Calculated properties

| formula | space group | functional | average volume per atom [Å3/atom] |
|---|---|---|---|
| Ag2CrS3 | Cmc21 | r2SCAN+rVV10 | 21 |